{"formula": "Li2MgCdAs2", "sg": "P-4m2", "xc": "PET-MAD-S 1.6+D3(BJ) (machine-learned potential)", "formation energy from the elements [eV/atom]": -0.77}
{"formula": "Sc2RhAu", "sg": "P4/mmm", "xc": "HSE", "formation energy from the elements [eV/atom]": -1.02}
{"formula": "HfRe3S6Te2", "sg": "P3m1", "xc": "r2SCAN+D3(BJ)", "formation energy from the elements [eV/atom]": -0.55}
{"formula": "SnP", "sg": "C2/m", "xc": "rVV10", "formation energy from the elements [eV/atom]": 0.03}
{"formula": "CaZn2Sn", "sg": "Fm-3m", "xc": "LDA", "remark": "doubtful: it includes the strain energy of another functional's geometry", "formation energy from the elements [eV/atom]": -0.24}
{"formula": "PtZnGa", "sg": "P-62m", "xc": "LDA", "remark": "doubtful: it includes the strain energy of another functional's geometry", "formation energy from the elements [eV/atom]": -0.47}
{"formula": "Y3RhZn2", "sg": "P4/mmm", "xc": "HSE", "formation energy from the elements [eV/atom]": -0.61}
{"formula": "Bi4S4ICl3", "sg": "P3m1", "xc": "PET-OMat-S+D3(BJ) (machine-learned potential)", "formation energy from the elements [eV/atom]": -0.76}
{"formula": "Bi2Sb2S3Te3", "sg": "R-3m", "xc": "LDA", "formation energy from the elements [eV/atom]": -0.27}
{"formula": "Cs2AuBr", "sg": "P4/mmm", "xc": "r²SCAN", "formation energy from the elements [eV/atom]": -1.24}
{"formula": "Cd5Sn3Se8", "sg": "R-3m", "xc": "LDA", "remark": "doubtful: it includes the strain energy of another functional's geometry", "formation energy from the elements [eV/atom]": -0.43}
{"formula": "LiHfRhPb", "sg": "F-43m", "xc": "SCAN", "formation energy from the elements [eV/atom]": -0.62}